DFT results

The reaction B2H6 → B2H5* + H* (opening one of the surface's Si-Si bonds) on Cl-terminated Si(100)-(2×1), one Cl per surface dimer atom (1.18 nm² cell) was studied in r²SCAN+rVV10 (remark: this method missed its lab check on barriers), where its activation barrier (from the adsorbed state) equals 2.62 eV and its transition-state energy (relative to the separated reactants) equals 2.43 eV.

The etch step (*O)3Si(OH) + HF(g) → (*O)2SiF(OH) + *OH (HF breaking the Si-O back bond) on amorphous SiO₂ surface with an OH density of 4.1 nm⁻² (at a site where one Si atom starts bonded to O at 1.59, O at 1.61, O at 1.64, O at 1.65 Å, 1.45 nm² cell) was studied in ωB97M-V//r²SCAN+rVV10 (remark: r2SCAN+rVV10 missed its lab check on barriers; a higher saddle may lie on the way; one patch of a glass that a learned potential made; one site of one small amorphous model; the surface is metastable, as it has a lower form), where its activation barrier (from the adsorbed state) equals 1.38 eV, its transition-state energy (relative to the separated reactants) equals 0.76 eV and its reverse barrier equals 0.91 eV.